First-principles data

SrCa2PdAl3Ge2 [Amm2] was studied in DFT-HSE06, where its calculated band gap equals 0.00 eV.